{"compound": "NiSi", "space_group": "Pmmn, orthorhombic", "system": "+3.6% shear strain between [100] and [001]", "method": "DFT-r2SCAN", "density of states N(E) averaged over approximately EF ± 0.2 eV [states/eV per atom]": 0.262, "mean carrier speed at the Fermi energy [10⁵ m/s]": 6.125, "elastic strain energy [meV/atom]": 5.827, "shearing stress [GPa]": 4.551}
{"compound": "BGa2Mn2Y2", "space_group": "C2/m, monoclinic", "system": "-1% biaxial strain in the (100) plane", "method": "DFT-HSE06", "density of states N(E) averaged over approximately EF ± 0.2 eV [states/eV per atom]": 0.343, "elastic strain energy [meV/atom]": 2.094, "average of the two in-plane principal stresses (tension taken as positive) [GPa]": -2.098}
{"compound": "Co5Ni", "space_group": "Cmmm, orthorhombic", "system": "+1.6% uniaxial strain along [100]", "method": "DFT-r2SCAN", "density of states N(E) averaged over approximately EF ± 0.2 eV [states/eV per atom]": 0.873, "spin polarisation near the Fermi level [%]": -70.39, "largest on-site spin moment [μ_B]": 1.966, "elastic strain energy [meV/atom]": 1.236, "tension-positive uniaxial stress [GPa]": 1.886}
{"compound": "Pt4Si3Sr2", "space_group": "I-4m2, tetragonal", "method": "LAK", "density of states N(E) averaged over approximately EF ± 0.2 eV [states/eV per atom]": 0.541}
{"compound": "MoNb2Se4Te2", "space_group": "P3m1, trigonal", "method": "DFT-r2SCAN", "density of states N(E) averaged over approximately EF ± 0.2 eV [states/eV per atom]": 0.750}
{"compound": "NbO", "space_group": "P4/nmm, tetragonal", "system": "on the lattice of VO", "method": "r2SCAN+rVV10", "density of states N(E) averaged over approximately EF ± 0.2 eV [states/eV per atom]": 0.333, "mean carrier speed at the Fermi energy [10⁵ m/s]": 7.373}
{"compound": "Pt3Pd5", "space_group": "I-4m2", "method": "DFT-HSE06", "density of states N(E) averaged over approximately EF ± 0.2 eV [states/eV per atom]": 1.095}
{"compound": "Ag2GdIn", "space_group": "Fm-3m, cubic", "system": "+6.75% shear strain between [110] and [001]", "method": "DFT-HSE06", "density of states N(E) averaged over approximately EF ± 0.2 eV [states/eV per atom]": 0.288, "spin polarisation near the Fermi level [%]": -14.37, "largest on-site spin moment [μ_B]": 7.113}
{"compound": "AlIn3N2P2", "space_group": "Cm, monoclinic", "system": "on the lattice of In3AlN2As2", "method": "DFT-PBEsol", "density of states N(E) averaged over approximately EF ± 0.2 eV [states/eV per atom]": 0.119}
{"compound": "V2WMn2", "space_group": "R-3m", "system": "on the lattice of V2WMo2", "method": "DFT-r2SCAN", "remark": "doubtful", "density of states N(E) averaged over approximately EF ± 0.2 eV [states/eV per atom]": 0.767, "spin polarisation near the Fermi level [%]": -16.56, "largest on-site spin moment [μ_B]": 3.526}
{"compound": "CuPPt5", "space_group": "P4/mmm, tetragonal", "system": "+1.2% uniaxial strain along [100]", "method": "WC", "density of states N(E) averaged over approximately EF ± 0.2 eV [states/eV per atom]": 0.795}
{"compound": "FeTe3", "space_group": "P21/m", "system": "on the lattice of TiTe3", "method": "optB88-vdW", "density of states N(E) averaged over approximately EF ± 0.2 eV [states/eV per atom]": 0.743}
{"compound": "Pt4SnU", "space_group": "F-43m, cubic", "method": "PBEsol+SOC", "density of states N(E) averaged over approximately EF ± 0.2 eV [states/eV per atom]": 1.473, "largest on-site spin moment [μ_B]": 1.510, "largest absolute orbital contribution to an atom's magnetic moment [μ_B]": 2.135}
{"compound": "NSn4", "space_group": "Cmce, orthorhombic", "method": "DFT-r2SCAN", "density of states N(E) averaged over approximately EF ± 0.2 eV [states/eV per atom]": 0.371}
{"compound": "MoPdTaTi", "space_group": "P4mm, tetragonal", "method": "DFT (LDA)", "density of states N(E) averaged over approximately EF ± 0.2 eV [states/eV per atom]": 0.767, "mean carrier speed at the Fermi energy [10⁵ m/s]": 3.586}
{"compound": "AgInSn", "space_group": "C2/m, monoclinic", "system": "-1% uniaxial strain along [001]", "method": "DFT (LDA)", "density of states N(E) averaged over approximately EF ± 0.2 eV [states/eV per atom]": 0.455}
{"compound": "Al2CuNi3", "space_group": "P3m1, trigonal", "method": "DFT-r2SCAN", "density of states N(E) averaged over approximately EF ± 0.2 eV [states/eV per atom]": 0.675}
{"compound": "SbVZr", "space_group": "I4/mmm, tetragonal", "method": "MS0", "density of states N(E) averaged over approximately EF ± 0.2 eV [states/eV per atom]": 0.574}
{"compound": "rock-salt CNb", "space_group": "Fm-3m, cubic", "method": "optB88-vdW", "density of states N(E) averaged over approximately EF ± 0.2 eV [states/eV per atom]": 0.381, "mean carrier speed at the Fermi energy [10⁵ m/s]": 7.811}
{"compound": "CoFe3N4", "space_group": "P-43m, cubic", "system": "+0.5% biaxial strain in the (001) plane", "method": "DFT-r2SCAN", "density of states N(E) averaged over approximately EF ± 0.2 eV [states/eV per atom]": 0.434, "elastic strain energy [meV/atom]": 0.428, "average of the two in-plane principal stresses (tension taken as positive) [GPa]": 1.546}
{"compound": "Ge3Mg4Sr", "space_group": "P4/mmm, tetragonal", "method": "rev-vdW-DF2", "density of states N(E) averaged over approximately EF ± 0.2 eV [states/eV per atom]": 0.188}
{"compound": "AgPtRu6", "space_group": "P2/m, monoclinic", "method": "DFT-r2SCAN", "density of states N(E) averaged over approximately EF ± 0.2 eV [states/eV per atom]": 0.898, "Voigt–Reuss–Hill shear modulus [GPa]": 143.9, "Young's modulus E in the Hill approximation [GPa]": 367.1, "νH": 0.275, "longitudinal wave velocity of the polycrystalline aggregate [km/s]": 5.902, "transverse sound velocity vt of the polycrystalline aggregate [km/s]": 3.288}
{"compound": "RuCo3", "space_group": "P4/mmm", "system": "on the lattice of FeCo3", "method": "DFT-PBEsol", "density of states N(E) averaged over approximately EF ± 0.2 eV [states/eV per atom]": 1.407, "spin polarisation near the Fermi level [%]": -44.27, "largest on-site spin moment [μ_B]": 1.698}
{"compound": "B3ReU", "space_group": "P63/mmc, hexagonal", "system": "+1.2% biaxial strain in the (0001) plane", "method": "DFT-PBEsol", "density of states N(E) averaged over approximately EF ± 0.2 eV [states/eV per atom]": 0.742, "elastic strain energy [meV/atom]": 6.659, "average of the two in-plane principal stresses (tension taken as positive) [GPa]": 7.595}